Calculated properties

At the r2SCAN+rVV10//rev-vdW-DF2 level, the reaction NiCp2* → Ni(Cp)* + (Cp)* on Al-terminated Ni2Al3(10-11) (remark: this method puts whole depositions too far uphill) shows a reaction energy E_rxn, non-interacting separate adsorbates of -3.32 eV.
At the collision-limit rate theory on PBE0-D3(BJ)//ωB97X-D3(BJ) level, the gas-phase reaction Hf(CH3O)3Cp + cyclo[NHSiH2NHSiH2] → Hf(NHSiH2NHSiH2OCH3)(CH3O)2Cp (second reactant: a molecular model of a silazane ring of two Si; surface modeled: silicon nitride) (remark: not checked against measurements; no saddle was found, and the real rate may be far lower; the new group bends back onto the metal, which a surface may not allow; a structure keeps a stray imaginary mode; a second search found a slower path, over a saddle) shows a log10 of an upper bound on the high-pressure-limit rate coefficient in cm³ molecule⁻¹ s⁻¹ at 100 °C of -9.6, a log10 of an upper bound on the high-pressure-limit rate coefficient in cm³ molecule⁻¹ s⁻¹ at 200 °C of -9.5, a log10 of an upper bound on the high-pressure-limit rate coefficient in cm³ molecule⁻¹ s⁻¹ at 300 °C of -9.5 and a log10 of an upper bound on the high-pressure-limit rate coefficient in cm³ molecule⁻¹ s⁻¹ at 400 °C of -9.6.
According to transition-state theory on RPBE with r2SCAN+rVV10's prefactor, an O monomer on bare TaC(100) (remark: the same calculation in r2SCAN+rVV10 missed its lab check on barriers) has a k_hop per path along the easiest direction (T = 25 °C) of 1.6e-11 s⁻¹, a k_hop per path along the easiest direction (T = 100 °C) of 8.2e-07 s⁻¹, a k_hop per path along the easiest direction (T = 250 °C) of 0.20 s⁻¹ and a k_hop per path along the easiest direction (T = 400 °C) of 190 s⁻¹.
According to HSE, Cd on the Al site in w-aluminium nitride (charge 0, spin 1/2, about C3v symmetry, nucleus: N with 4 Al at 1.89 Å, 2.87 Å from the atom with the most spin, mean of 3 alike) has an integrated p spin density inside the atomic PAW sphere of 0.032 electrons.
At the r²SCAN level, an In atom (bonded to 5 O; 3.96 Å from the defect) at an O vacancy holding two H (charge 0; as two H on metals; the missing O was bonded to 3 In; nearest metals In at 1.8 Å, In at 2.2 Å, In at 2.3 Å, In at 3.1 Å and In at 3.3 Å) in amorphous In-Zn oxide (In:Zn = 5:1) (remark: not checked against measurements; a learned potential made the glass; includes a lasting rearrangement of the glass; with the core hole its sign may differ) shows an initial-state In 1s core-level binding energy shift relative to the In average in the defect-free film of 0.18 eV and an initial-state In 1s core-level binding energy shift relative to the same atom in the defect-free structure of -0.09 eV.
According to r2SCAN-D4/SMD//B3LYP-D4, Ti-O bond breaking by HBr(aq) in TiO2 modeled as a Ti(OH)3-OTi(OH)3 cluster (route starting with metal binding of the new group, in 1 M pre-associated etchant with 3 extra explicit solvent waters) (remark: this method missed its lab check; rough, as its top isn't a saddle; the metal has fewer neighbors than in many solids, so may react far more easily than its film; the metal may hold too few waters; ωB97M-V's barriers on metals are below measured ones; forms with a further bridge, which can be much lower, were left out) has a log₁₀(k_TST/s⁻¹) per bond (25 °C, [preassociated etchant] = 1 M) of 3.2.
According to HSE06 ΔSCF on r2SCAN geometries, O on the N site next to Mg on the B site in h-boron nitride [P6_3/mmc, No. 194] (at the measured lattice, charge 0, atom: O with 2 B at 1.41 Å and 1 Mg at 1.92 Å, part of the defect) (remark: such values missed their lab check) has an O 1s core-level binding energy shift relative to substitutional O on the N site in charge state +1 of -2.98 eV.
At the harmonic transition-state theory on r2SCAN+rVV10//rev-vdW-DF2 level, the dissociation of adsorbed Ti(CH3CH(CH3)O)4 into Ti(CH3CH(CH3)O)3* plus CH3CH(CH3)O* on C54-structured TiSi2(111), Si-terminated, preloaded with 13.2 H per square nanometre (lateral cell area: 1.82 nm²) (remark: the same calculation in rev-vdW-DF2 missed its lab check on clean surfaces' barriers; the layer has a lower arrangement that the search missed; the saddle has no imaginary mode on a rigid slab; the surface itself rearranges; the search may have missed a lower arrangement of the layer; may include a further rebuilding of the surface; any barrier to entering the layer is left out; may be too fast, as any rise to the separated fragments isn't counted) shows a decadic logarithm of the reactive sticking coefficient at 300 °C in the absence of blocking by the layer of -5.5.
At the LAK on r2SCAN geometries level, an O atom (neighbours Ga at 1.84 Å (which has 4 O), Zn at 1.87 Å (4 O), In at 2.12 Å (5 O); 3.91 Å from the defect) at an O vacancy holding one H (charge -1; as H on metal; the missing O was bonded to 2 In and 1 Ga; nearest metals In at 1.6 Å, In at 2.1 Å, Ga at 2.4 Å, Zn at 3.6 Å and In at 3.9 Å) in amorphous In-Ga-Zn oxide (In:Ga:Zn = 10:1:1) (remark: such values missed their lab check; a learned potential made the glass; it may ionize in a larger cell; metals trap two of the electrons, and in HSE06 such forms are almost never as stable as charge +1) shows a ¹⁷O quadrupolar coupling constant C_Q of 3.65 MHz and an electric-field-gradient (EFG) asymmetry η of 0.39.
According to r²SCAN, a Zn atom (bonded to 4 O; 3.45 Å from the defect) at an O vacancy holding one H (charge +1; as H on metal; the missing O was bonded to 1 In and 3 Zn; nearest metals Zn at 2.0 Å, Zn at 2.2 Å, In at 2.6 Å, Zn at 2.7 Å and Zn at 3.2 Å) in In-Zn-O in the amorphous phase (In:Zn at. ratio 1:5) (remark: not checked against measurements; a learned potential made the glass; without the cell's charged background, about 0.2 eV higher per unit of positive charge; with the core hole its sign may differ) has an initial-state Zn 1s core-level binding energy shift relative to the Zn average in the defect-free film of -0.05 eV and an initial-state Zn 1s core-level binding energy shift relative to the same atom in the defect-free structure of 0.10 eV.
At the harmonic transition-state theory on r2SCAN+rVV10//rev-vdW-DF2 level, Cl loss from SiH2Cl2* to give SiH2Cl* and Cl* on the Si-terminated (110) facet of Mo3Si already carrying 14.8 F adatoms per nm² (lateral cell area: 1.35 nm²) (remark: the same calculation in rev-vdW-DF2 missed its lab check on clean surfaces' barriers; the layer has a lower arrangement that the search missed; the surface itself rearranges; counts from the reactant's rearranged layer; the top may be too high, as its layer is in a higher form than the reactant's; may include a further rebuilding of the surface) shows a decadic logarithm of the reactive sticking coefficient at 300 °C in the absence of blocking by the layer of -20.9.
According to GGA-PBEsol, the band of the O-H stretch of OH bonded to Hf and two Zr (one mode per cell) at the reacting site before the step O-H* + O-HfCl3* → (O)2HfCl2* + HCl (earlier: HfCl4 binds at O-H and loses Cl as HCl) on (-111) facet of monoclinic ZrO2 hydroxylated to 4.5 bridging OH sites per nm² (A_cell = 1.3 nm²) (remark: not checked against measurements) has an IIR per cell (E ⊥ surface) of 10 km/mol.
At the B3LYP-D4/C-PCM with no outer waters level, [Ce(C2H5O7P2)(H2O)6](aq) (dodecahedral, doublet, ligand bound by 2 phosphoryl O, protonated at alcohol O and phosphoryl O; ligand, in any protonation state: 1-hydroxyethane-1,1-diphosphonate) shows a shortest phosphoryl O–Ce bond of 2.346 angstrom, a longest bond length from Ce to the ligand's phosphoryl O of 2.382 angstrom, a shortest cerium–water bond length of 2.615 angstrom and a longest Ce–OH2 bond length of 2.643 angstrom.
At the HSE06-D3(BJ)//r2SCAN+rVV10 with a CCSD(T) cluster correction level, the etch step (*Ge)GeH3 → *GeH + GeH2(g) (GeH2 leaving) on Ge(111):H (1 H per top Ge) (1.25 nm² slab model) (remark: r2SCAN+rVV10 missed its lab check on desorption) shows a reaction energy (products separated) of 2.34 eV.
At the PBEsol ΔSCF on HSE06 geometries level, an O atom (bonded to 1 Si at 1.66 Å and 2 Hf at 2.01 to 2.36 Å; 5.2 Å from the defect's centre; 1.1 Å into the amorphous HfO2 from the interface) at an O vacancy with added H (charge +3; 0.9 Å into the amorphous HfO2 from the interface) in a stack of amorphous HfO2 on amorphous SiO2 (remark: atoms' shifts narrowly missed their lab check; one small model of the interface; includes a wider rearrangement of the stack; atoms move off their sites; the passivant doesn't stay bonded at the defect) shows an O 1s binding energy shift relative to the average inside the defect-free amorphous HfO2 of 1.96 eV, an initial-state term of the O 1s XPS chemical shift, measured from the mean peak position within the amorphous HfO2 layer of the model without the defect of 1.42 eV and a final-state contribution to the O 1s core-level shift relative to the mean line inside defect-free amorphous HfO2 of 0.54 eV.
According to HISS, a germanium vacancy close to the Ge(001)/SiO2 interface (interface 1, 3.4 Å deep in Ge, site with Ge coordination number 4, μe at the VBM of Ge, Ge as the atomic reservoir) (remark: one site in one model; not converged with the cell's size; not checked against measurements) has a defect formation energy E_f for q = +1 of 4.05 eV, a defect formation energy E_f for q = -1 of 4.07 eV, a defect formation energy E_f for q = -2 of 4.46 eV and a defect formation energy E_f for q = -3 of 5.42 eV.
At the HSE06 ΔSCF on r2SCAN+rVV10 geometries level, a surface Hf atom (bonded to 7 O, and to Cl of the adsorbate; 3.3 Å below the adsorbate-free surface's top heavy atom) beside intact adsorbed SiMeCl3 on HfO2 (amorphous, 6.7 surface OH per nm²) (adsorbate coverage of 0.84 per nm²) (remark: its lab check passed, but had no case like this; one small patch, and a learned potential made the glass; its calibration, in a metal, may not carry over; at best metastable, as a reacted form is lower; a bond of the surface opens; less sure for a transition metal in a compound) shows a Hf 4f7/2 BE (vs. E_vac of the adsorbate-free surface, one-point calibration to experiment) of 20.96 eV.
According to r2SCAN+rVV10, initially bare InP(110), after adsorbing 0.7 O per nm² (1.47 nm² cell) (remark: this coverage is unstable against its neighbours, or a lower structure was missed; this method missed its lab check on level shifts) has a valence band maximum of the slab's upper half relative to vacuum of -5.56 eV and a local LUMO energy in the slab's upper half (vacuum level as zero) of -4.23 eV.
According to r²SCAN, Pd migration by the interstitial mechanism in ZrSiO4 [I41/amd] (path: the lowest for long-range travel along one line, charge 0) (remark: a rival form or path lies close; not checked against measurements) has a migration volume (positive if pressure raises the barrier) of -0.2 Å³, a strain derivative of the migration barrier for biaxial strain in the (001) plane (tensile positive) of -3 meV/% and a change in migration barrier per unit tensile strain, uniaxial stress along [100] of -1 meV/%.
According to r²SCAN, an In atom (neighbours O at 2.06, 2.11, 2.14 and 2.24 Å; H at 1.81 Å; nearest metal Ga at 3.05 Å; 1.81 Å from the defect) at an O vacancy holding one H (charge +1; as H on metal; the missing O was bonded to 3 In; nearest metals In at 1.9 Å, In at 2.1 Å, In at 2.3 Å, In at 3.1 Å and Ga at 3.3 Å) in amorphous In-Ga-Zn oxide (In:Ga:Zn = 2:1:1) (remark: not checked against measurements; a learned potential made the glass; without the cell's charged background, about 0.2 eV higher per unit of positive charge; with the core hole its sign may differ) has an initial-state In 1s core-level binding energy shift relative to the In average in the defect-free film of 0.52 eV and an initial-state In 1s core-level binding energy shift relative to the same atom in the defect-free structure of 0.48 eV.
According to r2SCAN ΔSCF, an O atom (neighbours Zn at 1.95 Å (which has 4 O), Zn at 2.01 Å (4 O), Zn at 2.02 Å (4 O), In at 2.28 Å (6 O)) in In-Zn-O in the amorphous phase (In:Zn at. ratio 1:3) (pristine, quenched model 5) (remark: not checked against measurements; a learned potential made the glass) has an O 1s core-level shift (CLS) from the mean O binding energy in the pristine film of -0.23 eV.
At the LAK on r2SCAN geometries level, GaAs:Ca (F-43m, N_Ca = 3.4×10²⁰ cm⁻³, 1.56% of Ga sites) (non-SOC calculation, ordered array of neutral impurities, host at its undoped r2SCAN lattice constants) (remark: not checked against measurements) shows a Fermi-surface spectral weight of the unfolded band of 69 %, a contribution of calcium orbitals to the band on the Fermi surface (FS) of 3.5 % and a projected weight of the undoped band on the atom to be replaced, at the Fermi surface of 0.4 %.
At the r2SCAN+rVV10//rev-vdW-DF2 level, CH2CHCHCH2-precovered Ru(0001) (2.0 CH2CHCHCH2 per nm²) with adsorbed (CH3)2NNH2 (lateral cell area: 1.02 nm²) (remark: the same calculation in rev-vdW-DF2 missed its lab check on clean surfaces) shows an adsorption energy ΔE_ads (exothermic negative) of -1.35 eV and a change in E_ads with respect to the pristine surface (positive = less strongly bound) of 0.72 eV.
According to rev-vdW-DF2, an ordered monolayer of the phosphonic acid C12H24F3O3P (R-PO(OH)2 → RPO3H* + H*, R = 12,12,12-trifluorododecyl, H* on a surface anion) on bare rutile SnO2(110) (4.66 molecules per nm², 2 per cell) (remark: sensitive to the slab's thickness; not every molecule is bonded to the surface) has a no. of gauche bonds in tails of 0 per cell, a ⟨N_bonds⟩ (molecule–surface) of 1 per molecule and a mean O_ads–Sn_surf bond length of 2.12 angstrom.
At the r2SCAN+rVV10 level, a surface Si atom (bonded to H and 3 Si; 1.1 Å below the adsorbate-free surface's top heavy atom) beside reacted HCl (split into Cl (on Si) and H (on Si)) on bare Si(111), with adatoms and rest atoms (2×2) (coverage 0.65 per nm²) (remark: the real surface's full reconstruction is left out; other products may be lower) shows a d_Si-H of 1.49 angstrom and an internuclear distance of the silicon-silicon bond of 2.34 angstrom.
According to PBEsol ΔSCF on r2SCAN+rVV10 geometries, a Cl atom (in AlCl2; bonded to Al, and to Ta of the surface) of the adsorbed product of the step AlCl3 → AlCl2* + Cl* on bare Ta(110) (coverage 0.81 per nm²) (remark: its lab check passed, but had no case like this; the product may have lower forms) has a Cl 2p3/2 binding energy (referenced to the Fermi level, calibrated to one measured line) of 199.00 eV.
At the rev-vdW-DF2 level, an adlayer of ZrCp on Al-terminated D023-ZrAl3(110) (lateral cell area: 1.47 nm²) (remark: not checked against measurements; a forced packing, past saturation) shows an average formation energy per adsorbate at a coverage of 4.8 nm⁻², relative to bulk Zr and gas-phase CH4 and H2 of 4.47 eV and an average formation energy per adsorbate at a coverage of 5.4 nm⁻², relative to bulk Zr and gas-phase CH4 and H2 of 4.80 eV.
At the r2SCAN on HSE06 geometries level, Ge on C's site next to Mg on C's site in C [Fd-3m] (charge -1, spin 1/2, about Cs symmetry, nucleus: Mg with 9 C at 1.81 to 2.22 Å and 1 Ge at 2.25 Å, part of the defect, 1.81 Å from the atom with the most spin) (remark: the isotropic part lacks core polarization) shows an isotropic HFCC of magnesium-25 of 4.33 MHz and an axial component b of the ²⁵Mg hyperfine tensor (A∥ = A_iso + 2b) of -1.77 MHz.
At the DD-PBE0 on HSE06 geometries level, Al on Ge's site next to Ga on Ge's site in rutile GeO2 [P42/mnm] (charge 0, spin 1, about Cs symmetry, nucleus: O with 2 Ge at 1.97 to 2.01 Å and 1 Ga at 2.06 Å, 3.0 Å from the atom with the most spin) shows an isotropic hyperfine interaction with the oxygen-17 nucleus of -27.0 MHz, a uniaxial hyperfine constant b of the oxygen-17 nucleus (A∥ = a + 2b) of -63.1 MHz, an electric quadrupole interaction constant eQV_zz/h of O-17 of -11.7 MHz and a Voronoi atomic spin population ρ of 0.828 electrons.
At the HSE level, Ge on the Si site next to C on the Si site in beta-trisilicon tetranitride (charge +1, spin 1/2, about C1 symmetry, nucleus: N with 2 Si at 1.72 to 1.73 Å, with the most spin) shows an isotropic ¹⁴N hfcc of 24.7 MHz, an axial part b of the ¹⁴N hyperfine interaction (A∥ = a_iso + 2b) of 37.2 MHz, a CQ(¹⁴N) of 5.07 MHz, an EFG asymmetry (Vxx − Vyy)/Vzz of 0.63, a Voronoi atomic spin population ρ of 0.781 electrons and an integrated s spin density inside the atomic PAW sphere of 0.019 electrons.
According to r²SCAN, a missing Zn atom next to Al on the Zn site in zinc blende ZnS [F-43m, No. 216] (charge -1, Cs symmetry, local vibrational mode: the highest of 5 found about its light atoms, mainly a stretch of S-Al) (remark: the defect has a further local mode, which wasn't calculated) has a harmonic frequency of 476 cm^-1, a harmonic mode frequency ω (64-site supercell, Brillouin zone sampled at one point) of 478 cm^-1 and a vibrational frequency in the harmonic approximation with one sulfur-32 atom 2.21 Å from the defect's aluminum replaced by sulfur-34 of 472 cm^-1.
According to r²SCAN, In2O3 (Ia-3) doped with selenium to 4.8×10²⁰ cm⁻³ (1.04% of the oxygen sites) (non-SOC calculation, ordered array of neutral impurities, host at its undoped r2SCAN lattice constants) (remark: not checked against measurements) has a shift of the valence band maximum on doping, referenced to the host atomic cores of -0.010 eV, a spectral weight retained by the valence band edge of 94 %, a Se character of the VBM of 0.3 %, a shift of the conduction band minimum on doping, referenced to the host atomic cores of 0.043 eV, a spectral weight retained by the conduction band edge of 98 % and an atom-projected weight of Se at the conduction band edge EC of 0.7 %.